First-principles data

HCl adsorbed on Si-terminated NiSi2(111) precovered with 5.2 Cl per nm², 1.15 nm² cell; rev-vdW-DF2; intra-adsorbate Cl–H bond length: 1.31 Å
bare (110)-oriented W, band of the C-O stretch of O bonded to C and two W (one mode per cell) at the reacting site after the step Ru(dmbd)(CO)3 → Ru(dmbd)(CO)2* + CO* (dmbd = 2,3-dimethylbutadiene), supercell cross-section 1.1 nm²; r²SCAN+rVV10 (remark: such values missed their lab check in r2SCAN+rVV10; the product may have lower forms); harmonic frequency: 1090 cm-1; harmonic vibrational frequency upon H-to-D isotopic substitution: 1089 cm-1